Computed values

SOGGA run on Nb2O5 [P-1, no. 2], Co_Nb center, 1 in every 8 substituted (remark: doubtful) finished: theoretical widest band gap in the vicinity of the Fermi level = 0.335 eV; vs measured: undoped Nb2O5 (U3O8 type): band gap 3.3 eV
DFT-r2SCAN run on Sr8N4O [F-43m], (001) surface, 5.4 Å film finished: work function = 2.51 eV
DFT-PBEsol run on CaRhIn4 [Pmma], Pb substituting for In (next to 2 Ca, 8 In and 2 Rh), 1 in 16 (remark: doubtful) finished: substitution energy E_sub = 0.44 eV
DFT-r2SCAN run on Cd5Pd4 [I4/mmm, no. 139] finished: density of states N(E) averaged over approximately E_F ± 0.4 eV = 0.333 states/eV per atom
DFT-PBEsol run on Hf2Se3 [C2/c, no. 15] finished: density of states N(E) averaged over approximately E_F ± 0.2 eV = 0.436 states/eV per atom, Voigt–Reuss–Hill shear modulus = 50.08 GPa, Hill-averaged Young's modulus = 126.0 GPa, Poisson's ratio (Hill) = 0.258, longitudinal wave speed c_L in a polycrystal = 4.097 km/s, aggregate shear-wave velocity V_S = 2.339 km/s
MS1 run on Al5AsSb4 [I-4], Bi substituting for Sb, 1 in 16 (remark: doubtful: it includes the strain energy of another functional's geometry) finished: substitution energy E_sub = 0.60 eV
DFT-PBEsol run on Ag4Ba3Sn2 [C2/m, no. 12] finished: density of states N(E) averaged over approximately E_F ± 0.2 eV = 0.701 states/eV per atom
DD-RSH-CAM run on Lu2NbO8Ta [P2, no. 3] finished: theoretical widest band gap in the vicinity of the Fermi level = 6.590 eV, theoretical ε(lowest unoccupied) − ε(highest occupied) = 6.590 eV
DFT-r2SCAN run on MgCdHgTe3 [Cm], (010) surface, 6.9 Å film finished: surface formation energy = 0.28 J/m2
DFT-HSE06 run on Au4Y [C2/m, no. 12] finished: theoretical energy gap = 0.00 eV
DFT-PBEsol run on HfMnPd14 [P4/mmm, no. 123], V_Pd^{0} center (site 1 of 5), 32-atom supercell finished: spin polarisation of the electronic states near the Fermi level = -0.82 %, net μ_spin per cell = 9.733 μB, largest local magnetic moment (spin contribution) = 3.952 μB
DFT-HSE06 run on NiAs-type NbS, (11-20) facet, 6.5 Å thick finished: work function = 3.89 eV
PET-OMAD-S+D3(BJ) (machine-learned potential) run on Al5GaIn2S4Se4 [Cm, no. 8] finished: bulk modulus = 40 GPa
TPSS run on Ba2H2Se [P-3m1, no. 164], (10-11) facet, 17.3 Å thick (remark: doubtful: it includes the strain energy of another functional's geometry) finished: surface formation energy = 0.63 J/m2
MS-B86bl run on Ga3VZn3 [R-3m, no. 166], Zn_V^{0} center, 28-atom supercell finished: density of states N(E) averaged over approximately E_F ± 0.4 eV = 0.308 states/eV per atom
DFT-HSE06 run on CaHf4S8 [R-3m, no. 166], V_S^{0} center (3-fold site), 26-atom supercell finished: density of states N(E) averaged over approximately E_F ± 0.4 eV = 0.328 states/eV per atom
WC run on Au2Nb3 [I4/mmm, no. 139], Ir_Au center, dopant: Ir, 25% finished: density of states N(E) averaged over approximately E_F ± 0.4 eV = 0.759 states/eV per atom
DFT-HSE06 run on Ba8CuPd3 [R-3m, no. 166], Pt_Pd center, 1 in every 6 substituted finished: substitution energy E_sub = -0.60 eV
DFT-HSE06 run on isokite (CaFMgO4P), V_P^{0} center, 48-atom supercell, referenced to the pure elements (remark: doubtful: it includes the strain energy of another functional's geometry) finished: defect formation enthalpy ΔH_f = 13.80 eV
DFT-r2SCAN run on Cd2Te7Zn5 [R3m, no. 160], Hg_Cd center (site 1 of 2), 1 in every 6 substituted finished: lattice parameter a = 4.404 Å, c-axis length = 76.04 Å, average distance from the dopant site to its 4 nearest neighbors = 2.802 Å, relative variation of the volume per atom = 0.037 %
WC run on NiPt2Si4 [R-3m, no. 166], (10-11) facet, 9.7 Å thick finished: theoretical energy gap = 0.00 eV
SG4 run on TaSe2 [P-6m2], Cl substituting for Se (site 1 of 4), 1 in 24 finished: density of states N(E) averaged over approximately E_F ± 0.4 eV = 0.644 states/eV per atom
DFT-PBEsol run on DyGe2Ni2 [I4/mmm, no. 139], (100) facet, 4.0 Å thick finished: surface formation energy = 1.50 J/m2
DFT (LDA) run on NiRh4 [Immm, no. 71] (remark: doubtful: it includes the strain energy of another functional's geometry) finished: E_f = 0.03 eV atom⁻¹
TM run on GeNiV [P2_1/m, no. 11] finished: density of states N(E) averaged over approximately E_F ± 0.2 eV = 0.599 states/eV per atom
DFT-r2SCAN run on CoRhRu [I4mm, no. 107], V_Ru^{0} center, 27-atom supercell (remark: doubtful) finished: net μ_spin per cell = 21.39 μB
DFT-PBEsol run on YSi2, (10-11) film, about 8 Å thick finished: lattice parameter a = 4.071 Å, b lattice parameter = 10.50 Å, average distance from each atom to its closest neighbor = 2.550 Å, geometric thickness (center to center of the outermost atoms) = 6.268 Å
rMS-RPBEl run on In3Pd2Sr2 [C2/m, no. 12], (001) facet, 13.9 Å thick finished: work function = 3.49 eV
HSE06+D3(BJ) run on NbW3S3Se5 [Cm], neutral W vacancy (site 1 of 3), 24-atom cell (remark: doubtful: the cell, or its vacuum, may be too small for this result) finished: density of states N(E) averaged over approximately E_F ± 0.4 eV = 0.243 states/eV per atom
DFT-PBEsol run on AgBaSb, (100) thin film, thickness t ≈ 7 Å (ordered-cell indices) finished: lattice parameter a = 4.723 Å, b lattice parameter = 16.51 Å, average distance from each atom to its closest neighbor = 2.926 Å, geometric thickness (center to center of the outermost atoms) = 5.035 Å
DFT-PBEsol run on CoPd5 [Cmmm, no. 65] finished: density of states N(E) averaged over approximately E_F ± 0.2 eV = 1.408 states/eV per atom, spin polarisation of the electronic states near the Fermi level = -53.95 %, Voigt–Reuss–Hill shear modulus = 76.50 GPa, Hill-averaged Young's modulus = 204.1 GPa, largest local magnetic moment (spin contribution) = 2.159 μB, Poisson's ratio (Hill) = 0.334
HSE12 run on SrCaGa2 [Amm2], (110) surface, 9.1 Å film (remark: doubtful: it includes the strain energy of another functional's geometry) finished: surface formation energy = 0.67 J/m2